{"compound": "low-density a-InGaZnO4 model with ρ = 5.24 g·cm⁻³", "system": "O atom (neighbours Ga at 1.87 Å (which has 4 O), In at 2.06 Å (4 O), Zn at 2.14 Å (4 O); 2.46 Å from the defect) at an O vacancy (charge +2; the missing O was bonded to 2 Ga and 1 Zn; nearest metals Zn at 1.7 Å, Ga at 2.6 Å, Ga at 2.8 Å, Ga at 3.6 Å and Ga at 3.7 Å)", "method": "DFT (r2SCAN)", "remark": "not checked against measurements; a learned potential made the glass; includes a lasting rearrangement of the glass; without the cell's charged background, about 0.2 eV higher per unit of positive charge; with the core hole its sign may differ", "ΔEB(O 1s, initial state) with respect to the pristine-film O average [eV]": 1.15, "defect-induced initial-state shift in the O 1s binding energy of the same atom [eV]": 0.52}